{"compound": "Hf2Pt2GaBi", "space_group": "I-42d", "method": "r2SCAN + spin-orbit coupling", "valence spin splitting [meV]": 4, "valence spin splitting coefficient α [eV Å]": 0.11, "conduction spin splitting [meV]": 33, "conduction spin splitting coefficient α [eV Å]": 0.45}
{"compound": "C6H20Cl4N4", "space_group": "C2/m, #12", "method": "r2SCAN+rVV10", "energy of formation [eV per atom]": -0.4}
{"compound": "L21 MnPd2Sb", "method": "r²SCAN", "electrons per atom (filled shells, Pd 4d)": 9.4, "band centre from the Fermi level (filled shells, Pd 4d) [eV]": -3.45, "electrons per atom (filled shells, Mn 3d)": 5.5, "band centre from the Fermi level (filled shells, Mn 3d) [eV]": -3.58, "electrons per atom (filled shells, Sb 5s)": 1.6, "band centre from the Fermi level (filled shells, Sb 5s) [eV]": -10.26}
{"compound": "ZnCuIrFe", "space_group": "I-4m2, #119", "method": "r²SCAN", "remark": "elastically unstable", "elastic constant (C11) [GPa]": 314, "elastic constant (C12) [GPa]": 80.5, "elastic constant (C13) [GPa]": 172, "elastic constant (C33) [GPa]": 241, "elastic constant (C44) [GPa]": 108, "elastic constant (C66) [GPa]": -7.4}
{"compound": "InSrP", "space_group": "Pnma, #62", "method": "r2SCAN+rVV10", "permittivity at 633 nm (ε1)": 16, "permittivity at 633 nm (ε2)": 6.1}
{"compound": "ZrMg6Sc2", "space_group": "P6/mmm, #191", "method": "r²SCAN", "absorption of a small sphere in water (400 to 700 nm) [μm²/μm³]": 31, "absorption of a small sphere in water (700 to 1350 nm) [μm²/μm³]": 5.0}
{"compound": "C13H11ClN2O2", "space_group": "P-1, #2", "method": "r2SCAN+rVV10 shifted to the HSE06 gap", "refractive index at long wavelengths": 1.83, "electronic permittivity": 3.34, "refractive index at 589 nm": 1.89, "birefringence at long wavelengths": 0.353, "birefringence at 589 nm": 0.415, "Abbe number": 18}
{"compound": "ScAc2Cs3S6", "space_group": "C2/m, #12", "method": "r2SCAN+rVV10", "mean Bader basin volume (Cs) [Å³]": 37.3, "mean Bader basin volume (Sc) [Å³]": 10.9, "mean Bader basin volume (Ac) [Å³]": 25.1, "mean Bader basin volume (S) [Å³]": 34.1}
{"compound": "Ru2SrGeN", "space_group": "Cmcm, #63", "method": "r²SCAN", "electrons per atom (filled shells, Ru 4d)": 7.2, "band centre from the Fermi level (filled shells, Ru 4d) [eV]": -2.62, "electrons per atom (filled shells, Ge 4s)": 1.4, "band centre from the Fermi level (filled shells, Ge 4s) [eV]": -9.35, "electrons per atom (filled shells, Ge 4p)": 3.0, "band centre from the Fermi level (filled shells, Ge 4p) [eV]": -3.42}
{"compound": "Ag3IrMg6", "space_group": "P2_1/m, #11", "method": "r²SCAN", "theoretical band gap [eV]": 0.0}
{"compound": "monoclinic Nb2SrO6", "method": "r²SCAN", "mean Bader charge (Sr) [e]": 1.67, "mean Bader charge (Nb) [e]": 2.86, "mean Bader charge (O) [e]": -1.23}
{"compound": "SnScCuSe3", "space_group": "Cmcm, #63", "method": "r²SCAN", "electron mass (along a) [m_e]": 0.47, "electron mass (along b) [m_e]": 0.55, "electron mass (along c) [m_e]": 0.81}
{"compound": "In2Rh3V", "space_group": "P4/mmm, #123", "method": "r²SCAN", "electrons per atom (filled shells, V 3d)": 3.7, "band centre from the Fermi level (filled shells, V 3d) [eV]": -2.36, "electrons per atom (filled shells, Rh 4d)": 8.4, "band centre from the Fermi level (filled shells, Rh 4d) [eV]": -2.74, "electrons per atom (filled shells, In 5s)": 1.0, "band centre from the Fermi level (filled shells, In 5s) [eV]": -6.90}
{"compound": "CeKSiS4", "space_group": "P2_1, #4", "method": "r2SCAN+rVV10", "mean electron mass [electron masses]": 41.00}
{"compound": "LiTlTiO3", "space_group": "Cmcm", "method": "r²SCAN", "mean Bader basin volume (Li) [Å³]": 3.3, "mean Bader basin volume (Tl) [Å³]": 24.6, "mean Bader basin volume (Ti) [Å³]": 7.3, "mean Bader basin volume (O) [Å³]": 14.5}
{"compound": "NpSe4Cl6", "space_group": "P-1, #2", "method": "r2SCAN+rVV10", "electron density of states mass [m_e]": 5.5, "effective density of conduction states at 300 K [per cm³]": 3.2e+20, "distance to the next conduction band of its spin [eV]": 0.88, "distance to the conduction bottom of the other spin [eV]": 0.02, "hole mass [m_e]": 12, "hole density of states mass [m_e]": 6.5}